1. hydroxylated monoclinic ZrO2(-111), with 4.5 bridging OH per nm², surface Zr atom (bonded to 6 O; 1.4 Å below the adsorbate-free surface's top heavy atom) beside the adsorbed product of the step O-H* + O-Hf(C5H5)(NMe2)2* → (O)2Hf(C5H5)(NMe2)* + HNMe2 (earlier: HfCp(NMe2)3 binds at O-H and loses NMe2 as HNMe2), coverage 0.75 per nm²: PBEsol ΔSCF on r2SCAN+rVV10 geometries (remark: its lab check passed, but had no case like this; the product may have lower forms; less sure for a transition metal in a compound) core-level Zr 3d5/2 binding-energy shift (relative to the substrate's own line) 0.29 eV